First-principles data

ordered W0.25Mo0.75Se2 (Pmm2, orthorhombic) | PBE+D3(BJ) | volume per atom: 19.7 A^3/atom
ordered In0.5Ga0.5P0.5As0.5 (R3m, rhombohedral), +1.5% biaxial strain in the (0001) plane | GFN1-xTB (tight binding) | volume per atom: 24.9 A^3/atom
TlGaSeTe (Fmmm, orthorhombic) | PET-OMat-S (machine-learned potential) | volume per atom: 30.3 A^3/atom
RbCdBr3 (P63mc) | rSCAN | volume per atom: 34.0 A^3/atom